DFT results

| Compound | Space group | System | Method | Remark | Result |
|---|---|---|---|---|---|
| Ba2PdNiSb2 | P-6m2, No. 187 | -1.2% biaxial strain in the (0001) plane | v2-sregTM | - | density of electronic states g(E) within roughly 0.2 eV on either side of the Fermi level 0.738 states/eV per atom; degree of spin polarisation around E_F -20.06 %; highest spin moment of any atom 0.192 Bohr magnetons |
| RuAg3Cu4 | P2/m | - | DFT-PBEsol | - | ρ 10.27 g/cm^3; mean NN distance 2.606 Å; unit-cell parameter a 4.744 Å; b-axis length 2.633 Å; lattice constant c 8.895 Å; conventional unit cell angle β 98.96 ° |
| RuNi3Al4 | P4/mmm, No. 123 | - | rVV10 | - | cell volume per atom 12.6 Å³ per atom |
| CaCoSn | P4/nmm, No. 129 | - | DFT (LDA) | - | net magnetization 0.00 μ_B/atom |
| BaSr2CaS4 | Cmmm | -3% biaxial strain in the (001) plane, other dimensions held | hybrid DFT (HSE06) | doubtful | conduction-band effective mass 0.40 mₑ |
| Y2In2SeS5 | Cm | - | HSE06+D3 | - | calculated direct gap E_g,dir 1.573 eV |
| Ti3VN2 | Imma, No. 74 | - | DFT (r2SCAN) | - | cell volume per atom 11.9 Å³ per atom |
| URuGa5 | P4/mmm, No. 123 | +2.4% uniaxial strain along [001] | SOGGA | - | density of electronic states g(E) within roughly 0.4 eV on either side of the Fermi level 0.852 states/eV per atom; highest spin moment of any atom 1.758 Bohr magnetons |